Simulation summary

| crystal | space group | case | method | remark | principal ⁶⁹Ga hyperfine value (smallest in size) [MHz] | principal ⁶⁹Ga hyperfine value (middle in size) [MHz] | principal ⁶⁹Ga hyperfine value (largest in size) [MHz] |
|---|---|---|---|---|---|---|---|
| wurtzite GaN | P6₃mc, no. 186 | Fᵢ–Fᵢ complex, charge -1, spin 1/2, about Cs symmetry, nucleus: Ga with 4 N at 1.96 to 1.97 Å, 2.46 Å from the atom with the most spin | DFT-HSE06 | the isotropic part lacks core polarization | -80.0 | -87.5 | -87.5 |
| β-Ga₂O₃ | C2/m, no. 12 | V_{Ga}, charge -2, spin 1/2, on the Ga site with 4 O at a mean 1.84 Å, about Cs symmetry, nucleus: Ga with 4 O at 1.83 to 1.87 Å, 4.29 Å from the atom with the most spin | DFT-HSE06 | the state is in doubt; the isotropic part lacks core polarization | -3.40 | -4.48 | -4.53 |